Simulation summary

| Compound | System | Theory | Remark | Initial-state O 1s binding-energy shift (relative to its element's mean in the defect-free film) [eV] | Initial-state O 1s binding-energy shift (relative to the same atom without the defect) [eV] |
|---|---|---|---|---|---|
| amorphous InGaZnO4 | O atom (bonded to 2 Ga and 1 Zn; 2.41 Å from the defect) at interstitial H (charge -1; as H on metal; nearest metals Ga at 1.8 Å, In at 2.0 Å, Zn at 2.3 Å, Ga at 2.9 Å and In at 3.2 Å) | r²SCAN | not checked against measurements; a learned potential made the glass; usually not the lowest form at this charge; includes a lasting rearrangement of the glass; without the cell's charged background, about 0.2 eV higher per unit of positive charge; with the core hole its sign may differ | -0.05 | -0.33 |